Calculated properties

When the (100) surface plane of Cd<sub>2</sub>SeTe (Pmn2<sub>1</sub>, orthorhombic) (slab thickness = 4.5 Å) is calculated with LDA, the surface energy is 0.4 J/m². We ran PBEsol on the (100) surface plane of LaPdZnGa<sub>2</sub> (I-4m2, tetragonal) (slab thickness = 4.3 Å) and found that its theoretical band gap is 0.0 eV. When a neutral Mo vacancy (next to 3 S and 3 Se) in MoVS3Se (P3m1) (36-atom cell) is calculated with PBEsol+DMFT, the largest lasting moment of a d shell in the paramagnet is 0.509 μB and the largest instantaneous moment of a d shell is 1.832 μB. When neutral V<sub>Lu</sub> (3-fold site) in Lu<sub>5</sub>Rh<sub>3</sub> (P6<sub>3</sub>/mcm, hexagonal) (periodic cell with 32 atoms) is calculated with r2SCAN, the density of states within about 0.4 eV of the Fermi level is 0.594 states/eV per atom. When C11b MoGe<sub>2</sub> is calculated with r2SCAN, the lattice constant a is 3.319 Å and the lattice constant c is 8.195 Å. Experimentally, it has a = 3.313, c = 8.195 Å (β, X-ray diffraction). We ran PET-OMAD-S (machine-learned potential) on Ir2CuZn (P4mm) and found that its bulk modulus is 206 GPa. We ran r2SCAN+SOC on the (010) surface plane of Mg<sub>3</sub>Ga<sub>2</sub>Al (Ibam, orthorhombic) (slab thickness = 21.3 Å) (remark: doubtful) and found that its work function is 3.6 eV. We ran GW (G₀W₀@r2SCAN) on Tl<sub>Rb</sub> in Rb<sub>2</sub>LiInF<sub>6</sub> (Fm-3m, cubic) (1 of 8 replaced) and found that its theoretical widest gap near the Fermi level is 8.389 eV and its theoretical gap between filled and empty levels is 8.389 eV. We ran HSE06 on Mo<sub>10</sub>B<sub>4</sub>AsP (I422, tetragonal) and found that its theoretical band gap is 0.0 eV. When Mg<sub>4</sub>IrRhGe<sub>2</sub> (P-6m2, hexagonal) is calculated with rev-vdW-DF2 (remark: doubtful), the density of states within about 0.4 eV of the Fermi level is 0.279 states/eV per atom. We ran SevenNet-l3i5 (machine-learned potential) on Co4Pd (R-3m) and found that its lowest optical phonon at the zone centre (negative if imaginary) is 68.39 cm⁻¹. We ran PBEsol on the (11-20) surface of Ag2PdSn (P-6m2) (4.5 Å film) (remark: doubtful) and found that its density of states within about 0.2 eV of the Fermi level is 0.540 states/eV per atom.